Simulation summary

compound	case	functional	remark	result
free-standing HfO₂ slab (parent phase: polar orthorhombic Pca21, orientation: (111), cation layers: 5)	polar axis: c, cell: 1x2 (90 Å²), adsorbates: OH⁻ (positive face) and H⁺ (negative face), pairs per cell: 3	LDA on r2SCAN+rVV10 geometries	not checked against measurements; includes the effect of the field from its faces' net charge	surface excess energy per unit area relative to the parent crystal and gaseous H₂O at 0 K, averaged over both sides 1.039 J/m²; excess energy over the bulk monoclinic (P21/c) polymorph and free H₂O molecules at 0 K 339.8 meV per cation; ΔE_rxn per pair of charges added to the faces (clean-slab reference, H₂O consumed, exothermic if negative) -2.355 eV
the aqueous equilibrium [CoCl2(H2O)4]⁺ + Cl⁻ ⇌ [CoCl3(H2O)3] + H2O	-	LC-ωPBE-D3(BJ)/SMD//B3LYP-D4 with no outer waters	the same calculation in ωB97M-V/SMD missed its lab check; the method's mean absolute error on like measurements is 8.8 log units; a closed shell was kept, though an open one is lower	log stability constant (log₁₀ K) at 25 °C 10.2